Computed values

We ran PBE on Al$_{2}$O$_{3}$ (R3m) (ε = +1.5% along [11$\bar{2}$0], all other strain components zero) (remark: doubtful) and found that its energy relative to the unstrained structure is 2.137 meV/atom.
We ran PET-OMat-S (machine-learned potential) on GeSi$_{3}$O$_{8}$ (P2/m) (uniaxial [100] strain of -2.4%) and found that its energy relative to the unstrained structure is 4.523 meV/atom and its uniaxial stress (+ tensile, − compressive) is -7.106 GPa.
When CsTiCl$_{3}$ (P6$_{3}$/mmc) (-1.5% (0001) biaxial strain) is calculated with PET-OMat-S (machine-learned potential), the energy relative to the unstrained structure is 0.952 meV/atom and the mean in-plane stress (negative in compression) is -0.388 GPa.
We ran PET-OMAD-S (machine-learned potential) on 4H-SiC (uniaxial [0001] strain of +3%) and found that its energy relative to the unstrained structure is 14.36 meV/atom and its uniaxial stress (+ tensile, − compressive) is 14.49 GPa.